Computed values

| crystal | symmetry | system | method | remark | result |
|---|---|---|---|---|---|
| trigonal YInAlN₃ | P3m1, #156 | biaxially strained by -3% in the (0001) plane, cell otherwise fixed | B3LYP | - | calculated energy gap 2.99 eV |
| B2NP | Cmm2 | at 3 GPa | PET-OMAD-S+D3(BJ) (machine-learned potential) | - | lowest ω_opt(Γ) (< 0 if imaginary) -100.1 cm^-1 |
| trigonal ordered Ge₀.₈₇₅Si₀.₁₂₅C | P3m1, #156 | +0.8% equibiaxial strain in (0001) | rev-vdW-DF2 | - | lattice constant a 3.013 Å; lattice constant c 26.62 Å; calculated density 5.018 g/cc; mean nearest-neighbour (NN) spacing 1.898 Å; minimum first-shell distance around Si 1.844 Å; maximum first-shell bond length around silicon 1.909 Å |
| ZrHfN2 | P4/mmm | - | optB88-vdW | - | stiffness matrix element C13 108.1 GPa; stiffness matrix element C33 547.9 GPa; stiffness matrix element C44 114.9 GPa; ν (Hill average) 0.253; aggregate compressional wave velocity V_P 6.617 km s⁻¹; v_t (polycrystal) 3.807 km s⁻¹ |
| orthorhombic In₃P₂As | Pmm2, #25 | -2% equibiaxial strain in (001) | DFT (r2SCAN) | - | lattice constant a 4.140 Å; unit-cell parameter b 12.43 Å; lattice constant c 6.092 Å; calculated density 5.101 g/cc; mean nearest-neighbour (NN) spacing 2.557 Å; minimum first-shell distance around As 2.608 Å |
| rhombohedral ordered EuGa₀.₅Al₁.₅ | R3̄m, #166 | - | DFT (r2SCAN) | - | largest on-site spin moment 6.504 μB |
| orthorhombic ordered Sn₀.₅Si₀.₅O₂ | Cmmm, #65 | - | MACE-MPA-0 (machine-learned potential) | - | isotropic shear modulus μ (Hill approximation) 129.7 GPa; isotropic Young's modulus in the Voigt–Reuss–Hill (VRH) scheme 326.8 GPa |
| monoclinic Na₅MnO₅ | C2/c, #15 | AFM stacking of FM (001) layers | DFT-PBE | doubtful: it includes the strain energy of another functional's geometry | energy referenced to the solution from a ferromagnetic initial guess 0.73 meV per Mn atom |